Calculated properties

* the gas-phase dissociative electron attachment e⁻ + SbCl2(NHtBu) → SbCl(NHtBu) + Cl⁻: PBE0-D3(BJ)//ωB97X-D3(BJ) (remark: not checked against measurements) 0 K thermochemical threshold energy -0.03 eV
* CH2NC* → CH2* + CN* on the Si/Ti-terminated C54-TiSi2(131) surface, indexed with a < b < c: RPBE//rev-vdW-DF2 (remark: not checked against measurements) ΔrE for separately adsorbed species -0.48 eV
* pristine α-Al2O3(0001), ordered monolayer of the carboxylic acid C8H8O2 (R-COOH → RCOO* + H*, R = benzyl, H* on a surface anion), 2.56 × 10¹⁴ molecules/cm², 1 per cell: rev-vdW-DF2 (remark: not checked against measurements) per-molecule reaction energy ΔEr (from the uncoated surface and gaseous reactant, ΔEr < 0 favorable) -2.86 eV, ΔE_rxn per unit area (vs uncoated surface + gas, negative if exothermic) -7.3 eV/nm²
* SiH3N(CH3)2 adsorbed on Co/Si-terminated CoSi(100) precovered with 2.6 acac per nm², 1.56 nm² cell, acac: acetylacetonate: r2SCAN+rVV10//rev-vdW-DF2 (remark: the same calculation in rev-vdW-DF2 missed its lab check on clean surfaces; it may split as it lands; an adsorbed state may be short-lived; the slab's lower magnetic state isn't used; the clean surface's cell may differ in width; it binds differently on the clean surface) weakening of adsorption relative to the clean surface (positive if weaker) 1.95 eV
* reaction W(Cp)* + O* → W(cyclo[CCHCHCHCH])* + OH* on W(110): harmonic transition-state theory on RPBE//rev-vdW-DF2 (remark: an adsorbate's ring lies on the surface, and has nearly left its metal) log₁₀(k_−1/s⁻¹), reverse step, per site with θ = 1 for each reacting adsorbate, T = 300 °C 12.2
* adsorbate-free Ru(0001), band of the antisymmetric Ru-N stretch of NH2 bonded to two Ru (2 modes per cell) at the reacting site after the step N2H4 → NH2* + NH2* (N2H4 dissociates at its N-N bond), computational cell 1.0 nm² in area: r2SCAN+rVV10 (remark: such values missed their lab check in r2SCAN+rVV10; the product may have lower forms) harmonic vibrational frequency of the band's lowest mode 331 1/cm, maximum harmonic wavenumber among the band's modes 338 1/cm
* bare α-quartz SiO2(0001), closed by siloxane bridges, etch step (*O)2SiF2 + H2O(g) → (*O)SiF2(OH) + *OH (H2O breaking the Si-O back bond; once the site has reacted with 2 HF), 1.44 nm² cell: r2SCAN+rVV10 (remark: this method missed its lab check on barriers) intrinsic barrier from the adsorbed state 0.98 eV, energy of the TS referenced to the separated reactants 0.63 eV, reverse barrier 0.85 eV
* clean, distorted cubic TaN(100) surface, C atom (bonded to 3 H and C; one of 2 alike) of intact adsorbed acetone, 0.65 nm⁻² coverage: r2SCAN ΔSCF on r2SCAN+rVV10 geometries (remark: not checked against measurements; the thin slab distorts; the surface is metastable, as it has a lower form; the slab is probably too thin, so it may be 0.4 eV off) core-level C 1s binding-energy shift (relative to C bonded to 3 H and C in gaseous acetone, after adding the adsorbate-free surface's work function) -3.08 eV, initial-state part of the C 1s shift (relative to C bonded to 3 H and C in gaseous acetone, after adding the adsorbate-free surface's work function) -0.77 eV, final-state (screening) part of the C 1s shift (relative to C bonded to 3 H and C in gaseous acetone, after adding the adsorbate-free surface's work function) -2.31 eV